LaGa2Al2 [I4/mmm] | SevenNet-0 (machine-learned potential) | formation enthalpy -0.51 eV atom⁻¹
Nb3AsP2 [C2] | PET-OMAD-S (machine-learned potential) | formation enthalpy -0.98 eV atom⁻¹
MnCoNiPb [F-43m] | SevenNet-l3i5 (machine-learned potential) | formation enthalpy 0.14 eV atom⁻¹
LiNa2CuSe2 [P-6m2] | PBEsol | formation enthalpy -0.84 eV atom⁻¹
NbCr2CN2 [P3m1] | PBEsol (remark: doubtful: it includes the strain energy of another functional's geometry) | formation enthalpy -0.57 eV atom⁻¹
ordered Ge0.5Si2Sn0.5C2 [Imm2] | MACE-MPA-0 (machine-learned potential) | formation enthalpy 0.14 eV atom⁻¹
TiV [Cmmm] | LDA (remark: doubtful: it includes the strain energy of another functional's geometry) | formation enthalpy 0.14 eV atom⁻¹
MgCd7Se3Te5 [Cm] | PBE | formation enthalpy -0.57 eV atom⁻¹